| compound | space group | case | method | remark | result |
|---|---|---|---|---|---|
| aqueous cleavage of the Si-N bond of Si(OH)2-NH in the ring Si(OH)2NH(SiH2NH)3 (a cluster model of silicon nitride) by water | - | neat H₂O, associative path, 3 added explicit H₂O | ωB97M-V/SMD//B3LYP-D4 | this method missed its lab check | product complex (PC) electronic energy relative to infinitely separated reactants -67.4 kJ mol⁻¹ |
| bare TiSi2(001) in the C54 phase | - | reaction [C2H3O2]* + Hf(NMe2)4 → NMe2* + [C2H3O2]Hf(NMe2)3* (Hf(NMe2)4 = tetrakis(dimethylamido)hafnium) at a full inhibitor layer of acetic acid (bound by AcOH → C2H3O2* + H*; 3.2 per nm²), less one molecule per cell,, slab cell with a surface area of 1.57 nm² | r2SCAN+rVV10 | an unconfirmed saddle; the slab has a lower form | interatomic distance between the reacting hafnium and oxygen atoms at the transition state 2.47 Å; interatomic distance between the reacting hafnium and nitrogen atoms at the transition state 2.16 Å; interatomic distance between the reacting nitrogen and silicon atoms at the transition state 2.79 Å |
| a-InGaZnO4 (low density, 4.75 g/cc) | - | O atom (bonded to 1 In, 1 Ga and 2 Zn; 3.73 Å from the defect) at an O vacancy holding two H (charge +2; as one H on metal and a hydroxyl; the missing O was bonded to 2 In and 1 Zn; nearest metals In at 2.0 Å, Zn at 2.5 Å, Zn at 2.8 Å, Zn at 3.7 Å and Ga at 4.0 Å) | LAK on r2SCAN geometries | such values missed their lab check; a learned potential made the glass; includes a lasting rearrangement of the glass | ¹⁷O quadrupole coupling constant (C_Q) 3.57 MHz |
| NH3 adsorbate on Ru(0001) | - | - | RPBE//rev-vdW-DF2 | the same calculation in rev-vdW-DF2 missed its lab check | E_ads (negative if bound) -0.64 eV |
| isolated neutral Ne–Cl atom pair | - | head-on impact, CM-frame energies, lowest electronic state obtained | scalar-relativistic CCSD(T) | not checked against measurements | distance of closest approach at 1 eV 1.994 Å; distance of closest approach at 3 eV 1.710 Å; distance of closest approach at 10 eV 1.374 Å; distance of closest approach at 30 eV 1.053 Å; distance of closest approach at 100 eV 0.783 Å; distance of closest approach at 300 eV 0.582 Å |
| wurtzite Al0.75Sc0.25N with Y on 8.33% of the cation sites | - | (0001) film at -1% biaxial strain, one quasi-random Al32Sc12Y4N48 cell | DFT-PBEsol | not checked against measurements | static dielectric constant perpendicular to c at fixed strain 10.16; c-axis static dielectric constant, strain-clamped 13.53 |
| amorphous HfO2 with 6.7 OH per nm² | - | reaction Hf(NMe2)4 → HfC8H24N4(H)* (in which the surface's O-H bond parts, with what it took from the surface in brackets; Hf(NMe2)4 = tetrakis(dimethylamido)hafnium) at a full inhibitor layer of ethanol (bound by EtOH + OH* → C2H5O* + H2O; 5.9 per nm²), less one molecule per cell,, 1.19 nm² cell, gas at 10 Pa | transition-state theory on rev-vdW-DF2//r2SCAN+rVV10 | not checked against measurements; a product has no bond to the surface, and might desorb; one patch of a glass that a learned potential made; the product can fall back, so it assumes a further step that takes 1 s; with estimated vibrations | base-10 logarithm of the per-site net rate in s⁻¹ at 150 °C, assuming no competing reactions -22.4; base-10 logarithm of the per-site net rate in s⁻¹ at 250 °C, assuming no competing reactions -22.1; base-10 logarithm of the per-site net rate in s⁻¹ at 350 °C, assuming no competing reactions -21.9 |
| Cu | Fm-3m | suspended (110)-oriented film, 0.76 nm in thickness,, 6-atomic-layer slab, ordered H adsorption on the top side at a coverage of 5.5 × 10¹⁴ atoms/cm², conduction along [1-10] at 300 K | DFT-r2SCAN | not checked against measurements | ballistic conductance per unit width at E − E_F = -0.2 eV 7.84 G₀/nm; ballistic conductance per unit width at E − E_F = -0.1 eV 7.33 G₀/nm; ballistic conductance per unit width at E − E_F = +0.1 eV 7.44 G₀/nm; ballistic conductance per unit width at E − E_F = +0.2 eV 7.33 G₀/nm |
| SiO2 (amorphous, dried, strained and exposed Si, free OH: 1.4/nm²) | - | surface O atom (bonded to Si, and to C of the adsorbate; 1.9 Å below the adsorbate-free surface's top heavy atom) beside reacted hexafluorobutadiene (inserted into a surface Si-O bond), surface concentration Γ = 0.69 nm⁻² | r2SCAN ΔSCF on r2SCAN+rVV10 geometries | its lab check passed, but had no case like this; one small patch, and a learned potential made the glass; the surface is metastable, as it has a lower form; other products may be lower | O 1s core-electron binding energy (CEBE) from the adsorbate-free substrate's vacuum level on a scale anchored to one measured line 539.13 eV; O 1s binding energy shift relative to the substrate peak 0.96 eV; initial-state term of ΔE_B(O 1s) relative to the substrate line 0.96 eV; O 1s final-state shift vs. the substrate line 0.00 eV |
| tetragonal (P42/nmc) Hf0.5Zr0.5O2 with Mg on 3.12% of the cation sites and compensating vacancies on 1.56% of the O sites | - | clamped to the polar phase's (111) plane at -2% biaxial strain, in its own lowest orientation, one quasi-random Zr16Hf15MgO63 cell | DFT (LDA) | the same calculation in r2SCAN+rVV10 missed its lab check; the tetragonal cell is distorted, and is tetragonal only on average | energy difference from the polar Pca2_1 film, E − E_film(Pca2_1) 5.9 meV per formula unit |
| the aqueous cleavage of the In-O bond of [In(OH)3-OSi(OH)3]⁻ (a cluster model of a silicate of In) by F⁻ | - | 3 further explicit waters, etchant at 1 mol/L, a path on which the metal first binds the new group | r2SCAN-D4/SMD//B3LYP-D4 | this method missed its lab check; continuum solvation is poor at so high a charge; includes the metal's uptake of water; the metal may hold too few waters; forms with a further bridge, which can be much lower, were left out | ΔG(separated reactants → reactant complex) at 25 °C 0.2 kJ mol⁻¹; activation free energy from the separated reactants to the first transition state (In–F bond formation) at 25 °C 16.1 kJ mol⁻¹; ΔG of the first intermediate (bond unbroken, new non-aqua ligand on the metal) vs. separated reactants at 25 °C -6.1 kJ mol⁻¹; Gibbs energy ΔG at 25 °C of transition state 2 (2 hydrogen transfers) referenced to infinitely separated reactants 15.3 kJ mol⁻¹; free energy of intermediate 2, with the bond unbroken and a new non-aqua ligand on the metal centre, relative to the isolated reactants at 25 °C 15.3 kJ mol⁻¹; Gibbs free energy of TS3 (In-O bond cleavage) relative to the separated reactants at 25 °C 20.5 kJ mol⁻¹ |
| amorphous In-Ga-Zn oxide (In:Ga:Zn = 4:1:1) | - | O atom (bonded to 3 In and 1 Zn; 3.40 Å from the defect) at an O vacancy (charge 0; the missing O was bonded to 3 In and 1 Zn; nearest metals In at 1.7 Å, In at 2.1 Å, Zn at 2.3 Å, In at 2.4 Å and Zn at 3.3 Å) | DFT-r2SCAN | such values missed their lab check; a learned potential made the glass; it may ionize in a larger cell | ¹⁷O quadrupole coupling constant (C_Q) 1.85 MHz; asymmetry parameter of the nuclear quadrupole interaction 0.78 |
| surface step SiH2OC(CH3)(CHC(CH3)(O))* → SiHOC(CH3)(CHC(CH3)(O))* + H* on the Mo(111) surface | - | - | rev-vdW-DF2 | not checked against measurements | reaction energy at infinite separation of the adsorbed species -0.21 eV |
| hydroxylated bixbyite In2O3(111), with 3.4 bridging OH per nm² | - | 1.78 nm² cell | HSE06//r2SCAN+rVV10 | - | slab VBM vs. vacuum -6.43 eV; LUMO level of the slab relative to vacuum -3.70 eV |
| the gas-phase dissociative electron attachment e⁻ + SiMe2I → SiMe2 + I⁻ | - | - | ωB97M-V//ωB97X-D3(BJ) | not checked against measurements | minimum energy thermochemically required for the reaction at 0 K -0.77 eV |
| Y-substituted polar orthorhombic ZrO2 with Y on 6.25% of cation sites, having compensating vacancies on 1.56% and uncompensated vacancies on 1.56% of its O sites | - | 0 GPa, Zr30Y2O62 quasirandom supercell, single configuration | DFT (LDA) | not checked against measurements | cell parameter a 5.215 Å; unit-cell dimension along the b axis 5.028 Å; c lattice parameter 5.053 Å |
| Cu2O(100) with 5.6 bridging OH per nm² (a model of copper's native oxide) | - | reaction C4H10O3P* + H2O → BuPO3H2 + OH* at a full inhibitor layer of butylphosphonic acid (bound by BuPO3H2 + OH* → PC4H10O3* + H2O; 5.6 per nm²), 1.43 nm² cell | r2SCAN+rVV10 | - | d_TS(H–O) of the bond formed in the reaction 1.41 Å; d_TS(O–Cu) of the bond formed in the reaction 2.17 Å; O–H separation at the saddle point for the bond that breaks 1.03 Å; smallest of the 3 scissile oxygen–copper bond distances at the transition state 2.16 Å; longest of the 3 scissile O–Cu bond lengths in the TS geometry 3.18 Å; lower limit on the imaginary-mode wavenumber at the TS 98 cm⁻¹ |
| aqueous cleavage of the Si-B bond of Si(OH)3-BH3⁻ (a cluster model of boron-doped silicon) by OH⁻ | - | microsolvated by 3 additional H2O, c(etchant) = 1 mol/L, dissociative path | PBE0-D3(BJ)/SMD//B3LYP-D4 | this method missed its lab check; the change with temperature is unreliable; continuum solvation is poor at so high a charge | log10(k_Eyring/s⁻¹) per bond at 80 °C with 1 mol/L etchant -7.4 |
| Si(100)-(2×1) with coadsorbed OH and H (one pair per dimer, all OH along one edge of the dimer row) | - | band of the umbrella of CH3 bonded to C (mixed with the wag of CH2 bonded to C and N; 3 modes per cell) at the reacting site after the step O-H* + Hf(NEtMe)4 → O-Hf(NEtMe)3* + HNEtMe, A_cell = 1.2 nm² | r2SCAN+rVV10 | the product may have lower forms | harmonic freq. (intensity-weighted avg.) 1382 cm⁻¹ |
| gaseous bis(acetylacetonato)nickel (Ni(acac)2) | - | Ni atom (bonded to 4 O), isolated molecule | r2SCAN ΔSCF on r2SCAN+rVV10 geometries | its lab check passed, but lacked some of these elements; its calibration, in a metal, may not carry over; functionals disagree widely; less sure for a transition metal in a compound | E_B(Ni 2p3/2) (E_vac = 0, calibrated to one experimental line) 859.79 eV |
| gas-phase dissociative electron attachment e⁻ + IrCp(cod) → IrCp⁻ + cod | - | cod: 1,5-cyclooctadiene | ωB97M-V//ωB97X-D3(BJ) | not checked against measurements | minimum energy thermochemically required for the reaction at 0 K 4.06 eV |
| organosilicate glass (SiCOH) with CH2 as a quarter of its bridges (modelled as Si32C16O48H32) | - | reaction Si-C + HF → Si-F + H-C of one molecule with one Si-C bond, lowest found in a search over such bonds | rev-vdW-DF2 on r2SCAN+rVV10 geometries | barely checked against measurements; the glass is a bond-switching model; probably about 0.2 eV too low, to judge by coupled cluster on molecules | energy of the transition state with respect to the separated reactants (free molecule and glass) 1.13 eV |
| F_O defect in a-Ga-Zn-O (Ga/Zn = 2/1) | - | at an O site with original Ga–O bond lengths of 1.84, 1.86 and 1.89 Å, E_F at the CBM, referenced to ½F2 and ½O2 | HSE06 (relaxed in HSE06) | a learned potential made the glass; not checked against measurements; one site in one model; includes a lasting rearrangement of the glass | defect formation energy, q = -1 1.42 eV |
| alpha-Ga2O3 | R-3c | Ge on Ga's site | DFT-HSE06 | - | minimum Ge–O interatomic distance in charge state +1 1.86 Å; magnitude of the Ge displacement from its lattice site for defect charge +1 0.07 Å |
| reaction Ni(CH3N(CH3)CH2C(CH3)O)* → Ni* + CH3N(CH3)CH2C(CH3)O* on Al/Ni-terminated NiAl(110) | - | - | optB88-vdW//rev-vdW-DF2 | this method puts whole depositions too far uphill | reaction energy at infinite separation of the adsorbed species 0.29 eV |
| amorphous In-Ga-Zn-O (In:Ga:Zn = 1:1:4) | - | O atom (bonded to 1 In and 2 Ga; 2.24 Å from the defect) at interstitial H (charge -1; as a hydroxyl; nearest metals Ga at 2.5 Å, Zn at 2.7 Å, In at 2.8 Å, Ga at 3.4 Å and Zn at 3.6 Å) | DFT-r2SCAN | such values missed their lab check; a learned potential made the glass; metals trap two of the electrons, and in HSE06 such forms are almost never as stable as charge +1; includes a lasting rearrangement of the glass | ¹⁷O quadrupole coupling constant (C_Q) 4.19 MHz; asymmetry parameter of the nuclear quadrupole interaction 0.68 |
| O-adsorbed Al(100) (θ = 6.3 O/nm², initially adsorbate-free surface) | - | reaction 1/2 O2(g) → O(surface), A = 1.27 nm² per surface cell | r2SCAN+rVV10 | this method missed its lab check; a rebuilt layer, which a real surface needn't reach | cumulative average reaction energy up to this coverage, starting from zero -4.81 eV; avg. reaction energy, initial coverage 3.1 nm⁻², final coverage as stated -4.96 eV |
| OH-functionalized 4H-SiC(0001) with one group on each top-layer Si atom | - | reaction O-H* + SiMe3(NMe2) → O-SiMe3* + HNMe2 (SiMe3(NMe2) = (dimethylamino)trimethylsilane), in-plane cell area 0.98 nm², pressure of the gas 10 Pa | transition-state theory on HSE06-D3(BJ)//r2SCAN+rVV10 | r2SCAN+rVV10 missed its lab check on sticking probabilities; a higher saddle may lie on the way; on the hexagonally stacked one of this polytype's two terraces | base-10 logarithm of the per-site net rate in s⁻¹ at 150 °C, assuming no competing reactions -19.3; base-10 logarithm of the per-site net rate in s⁻¹ at 250 °C, assuming no competing reactions -16.6; base-10 logarithm of the per-site net rate in s⁻¹ at 350 °C, assuming no competing reactions -14.8; base-10 logarithm of the per-site net rate in s⁻¹ at 450 °C, assuming no competing reactions -13.4 |
| bare W(110) slab | - | one impact of a neutral 35 eV Ar atom, perpendicular impact on a slab at 0 K, lateral offsets of 0.87 Å from an uppermost W and 0.84 Å from W lying 2.1 Å below the top, depth positive below the highest host atom | r2SCAN molecular dynamics | one trajectory, not a mean | instantaneous slab kinetic energy (t = 29 fs) 6.01 eV; instantaneous slab kinetic energy (t = 36.6 fs) 9.97 eV; instantaneous slab kinetic energy (t = 51.9 fs) 9.01 eV; instantaneous slab kinetic energy (t = 65.2 fs) 7.15 eV; instantaneous slab kinetic energy (t = 71.8 fs) 7.35 eV; instantaneous slab kinetic energy (t = 84.8 fs) 6.17 eV |
| Sb-substituted 3C-SiC (F-43m) at a doping level of 3.0×10²¹ atoms/cm³ (6.25% of Si lattice positions) | - | periodic neutral impurities, r2SCAN lattice of the undoped host | DFT-r2SCAN | the same calculation in HSE06 missed its lab check | relative change in optical effective mass due to spin-orbit coupling for the undoped host with rigid bands at the same electron density 0.0 % |
| polar orthorhombic (Pca21) ZrO2 with Ge on 3.12% of the cation sites | - | stress-free, one quasi-random Zr31GeO64 cell, single domain, axis 1 the long one and 3 along the polarization as counted from fluorite | r2SCAN+rVV10 | - | clamped-ion contribution to the piezoelectric constant e33 0.64 C m⁻²; e33 − e33^(0), with e33^(0) the clamped-ion term -2.37 C m⁻²; unrelaxed-ion elastic constant C33 428 GPa |
| Br in place of one Co atom 3.8 Å below the Co/Si-terminated CoSi2(110) surface | - | - | rev-vdW-DF2 | - | vertical position of Br above the clean surface's outermost atoms -3.60 Å; off-center displacement of Br 0.19 Å; distance from the bromine atom to its nearest silicon neighbor 2.66 Å; Bader charge on Br -0.70 e; maximum displacement of the host atoms 0.61 Å |